rock-salt holmium arsenide by HSE06 hybrid DFT -> undoped Seebeck coefficient with scattering by density of states (300 K) -4 μV/K, undoped Seebeck coefficient with scattering by density of states (600 K) -7 μV/K, undoped Seebeck coefficient with scattering by density of states (900 K) -9 μV/K
Mg14CuCaO16 (Pmmm, no. 47), temperature: 300 K by r2SCAN meta-GGA -> lattice thermal conductivity 18 W/(m K), isotopically pure lattice thermal conductivity 19 W/(m K), lattice thermal conductivity in 100 nm grains 8.2 W/(m K), lattice thermal diffusivity 5.6 mm²/s, isochoric heat capacity 3.26 MJ/(m³ K), heat capacity weighted anharmonic linewidth percent of frequency 1.3
ordered Ga1.5Al0.5O3 (R-3, no. 148), negative charge carriers (e⁻) by r²SCAN + SOC -> highest power factor over relaxation time (300 K) 2.2 ×10¹⁰ W/(m K² s), highest power factor over relaxation time (600 K) 6.2 ×10¹⁰ W/(m K² s), highest power factor over relaxation time (900 K) 11 ×10¹⁰ W/(m K² s)
ThGeTe (I4/mmm, no. 139), negative charge carriers (e⁻) by HSE06 + SOC -> Seebeck coefficient at 600 K (doping 1e+18 per cm³) -10 μV/K, Seebeck coefficient at 600 K (doping 1e+19 per cm³) -12 μV/K, Seebeck coefficient at 600 K (doping 1e+20 per cm³) -26 μV/K, Seebeck coefficient at 600 K (doping 1e+21 per cm³) -53 μV/K
K2CaThSe4 (P2/m) by r²SCAN+rVV10 -> rms displacement along one axis at 298 K (K) 0.130 Å, rms displacement along one axis at 298 K (Ca) 0.105 Å, rms displacement along one axis at 298 K (Th) 0.087 Å, rms displacement along one axis at 298 K (Se) 0.101 Å
TiGeTe4 (Cmc2_1, no. 36) by r²SCAN + SOC (remark: The undoped crystal's own electrons and holes change the coefficient by 10 μV/K or more up to 10¹⁸ per cm³ at 300 K, up to 10¹⁹ at 600 K and up to 10²⁰ at 900 K, and the second set's often at heavier doping and lower temperature too. Those values hang on the gap, and on giving electrons and holes the same relaxation time. r2SCAN usually makes a gap too narrow. HSE06 gives these bands a gap of 0.61 eV) -> undoped conductivity over relaxation time (300 K) 0.014 ×10¹⁸ per Ω m s, undoped conductivity over relaxation time (600 K) 0.42 ×10¹⁸ per Ω m s, undoped conductivity over relaxation time (900 K) 1.7 ×10¹⁸ per Ω m s
BaSi7N10 (Pc, no. 7) by r2SCAN meta-GGA -> rms displacement at 298 K (N, a) 0.068 Å, rms displacement at 298 K (N, b) 0.068 Å, rms displacement at 298 K (N, c) 0.066 Å
ordered In0.125Al0.875N (Cm, no. 8) by r2SCAN meta-GGA -> band gap's slope at 300 K -0.49 meV/K, band gap's zero point shift -390 meV, band gap's shift at 300 K -456 meV, band gap's change from 0 to 300 K -66 meV, mean electronic permittivity 4.50